Calculated properties

reaction Rh(C2H4)2(Cp)* → Rh(C2H4)(Cp)* + C2H4* on Rh(111) precovered with 1.9 (Cp) per nm², surface cell area 1.57 nm² by harmonic transition-state theory on RPBE//rev-vdW-DF2 (remark: any barrier to entering the layer is left out; only an estimate, as no saddle converged; may be too fast, as any rise to the separated fragments isn't counted) => log10 of the probability of reaction per impinging gas molecule at 300 °C, provided the layer does not block it -19.0
reaction Mo((CH3)3CN)2(N(CH3)2)2* → Mo((CH3)3CN)2(N(CH3)2)* + N(CH3)2* on Mo(110) precovered with 9.1 NH per nm², surface cell area 1.75 nm² by harmonic transition-state theory on optB88-vdW//rev-vdW-DF2 (remark: the same calculation in rev-vdW-DF2 missed its lab check on clean surfaces' barriers; the layer rearranges into a higher form than its reference, and a lower one may exist; may be too fast, as any rise to the separated fragments isn't counted) => log10 of the probability of reaction per impinging gas molecule at 300 °C, provided the layer does not block it -10.3
HCOOH* dissociation into HCO* and OH* on Ru(0001) with 9.8 preadsorbed CO per nm², surface cell area 1.02 nm² by harmonic transition-state theory on rev-vdW-DF2 (remark: this method missed its lab check on clean surfaces' barriers; the barrier may be too high, as the path starts above the reactants' lowest state; any barrier to entering the layer is left out) => log10 of the probability of reaction per impinging gas molecule at 300 °C, provided the layer does not block it -3.9
reaction Cu(acac)2* → Cu(CH3C(O)CHC(CH2)O)(acac)* + H* on Al-terminated θ-CuAl2(001) precovered with 1.6 acac per nm², 1.83 nm² cell, acac: acetylacetonate by harmonic transition-state theory on rev-vdW-DF2 (remark: this method missed its lab check on clean surfaces' barriers; the surface itself rearranges; the layer rearranges into a higher form than its reference, and a lower one may exist; may be too fast, as any rise to the separated fragments isn't counted) => log10 of the probability of reaction per impinging gas molecule at 300 °C, provided the layer does not block it 0.0